Simulation summary

GGA-PBE gives rhombohedral In$_{2}$Ni$_{4}$MnSc (R-3m) (+1.5% biaxial strain in the (0001) plane, other dimensions held) a density of electronic states g(E) within roughly 0.2 eV on either side of the Fermi level of 0.632 states/eV per atom, a spin polarization ratio near the Fermi energy of -22.74 %, a largest single-site spin moment (m$_{max}$) of 3.667 Bohr magnetons, an energy difference ΔE with respect to the unstrained lattice of 5.784 meV atom⁻¹ and an average in-plane stress (tensile positive) of 4.116 GPa.

RPBE gives orthorhombic NbTiSi$_{4}$ (F222) (-3.6% biaxial strain in the (010) plane) a density of electronic states g(E) within roughly 0.2 eV on either side of the Fermi level of 0.264 states/eV per atom.

r²SCAN gives Na2Re2AsP (P4mm) (+3% biaxial strain in the (001) plane, other dimensions held) a density of electronic states g(E) within roughly 0.2 eV on either side of the Fermi level of 0.522 states/eV per atom.

revPBE predicts that rhombohedral GaCuO$_{2}$ (R3m) (+2.4% biaxial strain in the (10-10) plane) has a density of electronic states g(E) within roughly 0.2 eV on either side of the Fermi level of 0.337 states/eV per atom and a mean Fermi velocity ⟨v$_{F}$⟩ of 1.705 10⁵ m/s.

GGA-PBEsol predicts that trigonal GaBNSb (P3m1) (+5.4% shear strain between [11-20] and [1-100]) has a density of electronic states g(E) within roughly 0.2 eV on either side of the Fermi level of 0.147 states/eV per atom, a shear stress τ of 3.563 GPa and a mean Fermi velocity ⟨v$_{F}$⟩ of 4.584 10⁵ m/s.

GGA-PBE predicts that trigonal Sb$_{2}$GaP$_{2}$As (P3m1) has a density of electronic states g(E) within roughly 0.2 eV on either side of the Fermi level of 0.199 states/eV per atom.

PBE+D3 predicts that hexagonal Bi$_{5}$Pb (P-62m) (remark: doubtful) has a density of electronic states g(E) within roughly 0.2 eV on either side of the Fermi level of 0.556 states/eV per atom.

GGA-PBEsol gives orthorhombic Cd$_{3}$PSb (Pmm2) (-0.5% biaxial strain in the (001) plane) a density of electronic states g(E) within roughly 0.2 eV on either side of the Fermi level of 0.184 states/eV per atom, an energy difference ΔE with respect to the unstrained lattice of 0.404 meV atom⁻¹ and an average in-plane stress (tensile positive) of -0.370 GPa.

DFT-LDA gives Co2MoVAs4 (P-6m2) (on the lattice of Co2MoVP4) a density of electronic states g(E) within roughly 0.2 eV on either side of the Fermi level of 0.404 states/eV per atom.

r²SCAN gives hexagonal WSi$_{2}$ (P6/mmm) a density of electronic states g(E) within roughly 0.2 eV on either side of the Fermi level of 0.397 states/eV per atom and an energy relative to the P6222 phase of 667.5 meV atom⁻¹.

r²SCAN predicts that MnP-type FeP (Pnma) (+3% biaxial strain in the (010) plane) (remark: doubtful) has a density of electronic states g(E) within roughly 0.2 eV on either side of the Fermi level of 0.054 states/eV per atom.

GGA-PBE predicts that orthorhombic Zn$_{2}$AgPt$_{2}$Gd (Imm2) (-1.2% biaxial strain in the (001) plane) has a density of electronic states g(E) within roughly 0.2 eV on either side of the Fermi level of 0.433 states/eV per atom, a spin polarization ratio near the Fermi energy of -11.49 %, a largest single-site spin moment (m$_{max}$) of 6.805 Bohr magnetons, an energy difference ΔE with respect to the unstrained lattice of 3.141 meV atom⁻¹ and an average in-plane stress (tensile positive) of -2.315 GPa.

GGA-PBE gives Ni3Al4 (R-3m) (+4.5% shear strain between [0001] and [1-100]) a density of electronic states g(E) within roughly 0.2 eV on either side of the Fermi level of 0.569 states/eV per atom.

revTPSS gives hexagonal Pd$_{2}$Ge (P6$_{3}$/mmc) a density of electronic states g(E) within roughly 0.2 eV on either side of the Fermi level of 0.522 states/eV per atom.

GGA-PBEsol predicts that trigonal Bi$_{2}$Pd (P31m) has a density of electronic states g(E) within roughly 0.2 eV on either side of the Fermi level of 0.425 states/eV per atom.

BLYP predicts that orthorhombic CoRuMo$_{2}$Si$_{2}$ (Pmmm) (-1.2% biaxial strain in the (001) plane) has a density of electronic states g(E) within roughly 0.2 eV on either side of the Fermi level of 0.670 states/eV per atom.

GGA-PBEsol gives tetragonal Mn$_{3}$Hg$_{2}$O$_{5}$ (I4/mmm) a density of electronic states g(E) within roughly 0.2 eV on either side of the Fermi level of 0.381 states/eV per atom and a spin polarization ratio near the Fermi energy of 23.75 %.

LAK gives cubic Sn$_{7}$C (P-43m) a density of electronic states g(E) within roughly 0.2 eV on either side of the Fermi level of 0.221 states/eV per atom.

GGA-PBE predicts that cubic Laves phase Pd$_{2}$Sr has a density of electronic states g(E) within roughly 0.2 eV on either side of the Fermi level of 0.465 states/eV per atom.

GGA-PBE predicts that tetragonal CrZrSr$_{2}$O$_{6}$ (P4/mmm) has a density of electronic states g(E) within roughly 0.2 eV on either side of the Fermi level of 0.384 states/eV per atom, a spin polarization ratio near the Fermi energy of 100 % and a largest single-site spin moment (m$_{max}$) of 2.070 Bohr magnetons.

GGA-PBEsol gives rhombohedral Os$_{2}$ScY$_{4}$Mg (R-3m) (at 3 GPa) a density of electronic states g(E) within roughly 0.2 eV on either side of the Fermi level of 0.817 states/eV per atom.

PW91 gives orthorhombic TiTa$_{3}$C$_{4}$ (Pmmm) (-1.5% uniaxial strain along [010]) (remark: doubtful: the k-mesh, or the interpolation on it, may be too coarse) a density of electronic states g(E) within roughly 0.2 eV on either side of the Fermi level of 0.333 states/eV per atom.

GGA-PBE predicts that MgGa5P4 (R3m) has a density of electronic states g(E) within roughly 0.2 eV on either side of the Fermi level of 0.273 states/eV per atom.

DFT-LDA gives orthorhombic CuNiCo (Fmm2) a density of electronic states g(E) within roughly 0.2 eV on either side of the Fermi level of 1.333 states/eV per atom, a mean Fermi velocity ⟨v$_{F}$⟩ of 2.412 10⁵ m/s, a spin polarization ratio near the Fermi energy of -72.32 % and a largest single-site spin moment (m$_{max}$) of 1.635 Bohr magnetons.

r²SCAN gives CsCl-type ScMg (on the lattice of MgLu) a density of electronic states g(E) within roughly 0.2 eV on either side of the Fermi level of 1.107 states/eV per atom and a mean Fermi velocity ⟨v$_{F}$⟩ of 3.742 10⁵ m/s.

optB88-vdW predicts that hexagonal CuCaP (P6$_{3}$/mmc) (+0.5% biaxial strain in the (0001) plane) has a density of electronic states g(E) within roughly 0.2 eV on either side of the Fermi level of 0.131 states/eV per atom.

GGA-PBE predicts that Ni3Sn4 (C2/m) has a density of electronic states g(E) within roughly 0.2 eV on either side of the Fermi level of 0.441 states/eV per atom.

GGA-PBE gives monoclinic Cu$_{2}$NBr (C2) a density of electronic states g(E) within roughly 0.2 eV on either side of the Fermi level of 0.539 states/eV per atom and a mean Fermi velocity ⟨v$_{F}$⟩ of 4.723 10⁵ m/s.

GGA-PBEsol gives SrCaNb2O6 (I-42m) a density of electronic states g(E) within roughly 0.2 eV on either side of the Fermi level of 0.286 states/eV per atom.

GGA-PBE gives HfAu2 (I4/mmm) a density of electronic states g(E) within roughly 0.2 eV on either side of the Fermi level of 0.514 states/eV per atom and a mean Fermi velocity ⟨v$_{F}$⟩ of 3.064 10⁵ m/s.

GGA-PBEsol gives W3Ti2 (C2/m) a density of electronic states g(E) within roughly 0.2 eV on either side of the Fermi level of 1.089 states/eV per atom.

r²SCAN+rVV10 gives rhombohedral PbAl$_{4}$Si (R3m) a density of electronic states g(E) within roughly 0.2 eV on either side of the Fermi level of 0.377 states/eV per atom.